Simulation summary

crystal, symmetry, case, functional, remark, result
VMoO₅, P4/n, "substitutional fluorine on the oxygen site (F_O) (1-fold site), 10% F", r²SCAN+rVV10, -, net spin moment of the cell 3 μB; largest spin moment on one atom 1.811 μB
NiTa2O6, P42/mnm, "Re substituting for Ni, 1 in 4", rMS-RPBEl, -, net spin moment of the cell 7 μB; largest spin moment on one atom 1.632 μB
IrCo₂Al₃, P4/mmm, "substitutional indium on the iridium site (InIr), 1 in 4", rVV10, doubtful, net spin moment of the cell 3.404 μB
RbCl₃, P1̄, "substitutional sulfur on the chlorine site (SCl) (site 2 of 3), 1 in 18", HLE16, -, net spin moment of the cell 1.002 μB; largest spin moment on one atom 0.517 μB
Y2Ni2O7, Fd-3m, "N substituting for O (next to 2 Ni), 1 in 28", vdW-DF, -, net spin moment of the cell 1 μB; largest spin moment on one atom 0.710 μB
ordered In₀.₁₂₅Ga₀.₅Al₀.₃₇₅N, Cm, "neutral nitrogen-site vacancy (VN) (site 2 of 8), 32-atom cell", r²SCAN+rVV10, -, net spin moment of the cell 1 μB; largest spin moment on one atom 0.059 μB
BaRhBiO₆, P312, "neutral native bismuth interstitial (Biᵢ), 27-atom cell", DFT-PBEsol, -, net spin moment of the cell 1 μB; largest spin moment on one atom 0.186 μB
MgV₄S₈, F4̄3m, "substitutional phosphorus on the sulfur site (P_S) (4-fold site), 1 in 32", DFT-PBEsol, "doubtful: the moment doesn't fit the electron count, so bands are partly filled on this k-mesh", net spin moment of the cell 22.5 μB; largest spin moment on one atom 1.303 μB